Within DFT-r2SCAN, TiNbSbO6 (Cc) is found to have a total magnetic moment per atom of 0.0 μB/atom.